DFT results

Compound & Space group & Case & Theory & Remark & Result \\
\hline
cubic Ag1 Ca1 Cu4 & F-43m & neutral vacant Cu site, 24-atom supercell & r2SCAN & - & mean outward shift of the defect site's first shell of neighbours 0.044 Å; largest shift of a host atom 0.128 Å \\
epsilon1-Cu3Ge & - & (001) surface plane, 13.5-Å-thick slab & r2SCAN & - & mean distance to the nearest neighbour 2.542 Å; distance between the film's outermost nuclei 11.90 Å; shortest distance between two atoms 2.520 Å \\
rhombohedral Ce1 Rb1 Se2 & R-3m & - & r2SCAN & - & net magnetic moment 0.25 μB/atom \\
monoclinic Co2 Ni5 Pd2 & C2/m & (100) surface plane, 5.1-Å-thick slab & r2SCAN & - & net magnetic moment 1.00 μB/atom \\
orthorhombic La1 Ni10 Sc1 & Pmmm & neutral vacant Ni site (site 1 of 5), 24-atom supercell & HSE06 & doubtful: the cells may be in different spin or electronic states, so their differences needn't come from the stated change & density of states within about 0.4 eV of the Fermi level 0.353 states/eV per atom; spin polarisation near the Fermi level -22.46 %; net spin moment of the cell 10.12 μB; largest spin moment on one atom 0.808 μB \\
cubic Cs4 F3 H1 & Pm-3m & neutral vacant H site, 32-atom supercell & SCAN+rVV10 & - & net spin moment of the cell 1 μB; largest spin moment on one atom 0.024 μB \\
monoclinic Ag1 Pd8 Zn2 & C2/m & neutral H interstitial, vs. pure elements, 33 atoms/cell & WC & doubtful: it includes the strain energy of another functional's geometry & formation energy -0.42 eV \\
hexagonal Ca1 Mg3 & P63/mmc & (0001) surface plane, 10.6-Å-thick slab & optB88-vdW & doubtful: it includes the strain energy of another functional's geometry & surface energy 0.61 J/m2 \\